Computed values

* zinc-blende GaAs in F-43m, Si on As's site next to a vacancy of As, charge +1, spin 1/2, about Cs symmetry, nucleus: As with 4 Ga at 2.45 to 2.48 Å, 2.46 Å from the atom with the most spin, mean of 2 alike: HSE06 (remark: this charge is never the stable one) quadrupole coupling eQVzz/h of ⁷⁵As 26.9 MHz, field-gradient asymmetry η 0.32, net spin on the atom (in its Voronoi cell) 0.040 electrons, net s spin on the atom (in its PAW sphere) 0.002 electrons, net p spin on the atom (in its PAW sphere) 0.017 electrons, net d spin on the atom (in its PAW sphere) 0.001 electrons